Calculated properties

We ran r2SCAN on H$_{6}$InGaN$_{2}$F$_{6}$ (Cm) and found that its shortest H–neighbor distance in the first coordination shell is 1.021 Å and its d$_{max}$ from H to its first coordination shell is 1.027 Å.